Simulation summary

The reaction O-H* + MoO2Cl2 → O-MoO2Cl* + HCl at a full inhibitor layer of butanoic acid (bound by nPrCOOH + OH* → C4H7O2* + H2O; 3.4 per nm²), less one molecule per cell, on amorphous SiO2 surface with an OH density of 4.1 nm⁻² (A = 1.45 nm² per cell) was studied in optB88-vdW//r²SCAN+rVV10 (remark: not checked against measurements; one patch of a glass that a learned potential made; the slab has a lower form), where its transition-state energy relative to the separated reactants equals -0.34 eV, its activation energy Ea referenced to the adsorbed state equals 0.50 eV, its ΔE_rxn (separated reactants → adsorbed products) equals -0.52 eV and its reaction energy between isolated reactants and isolated products equals -0.25 eV.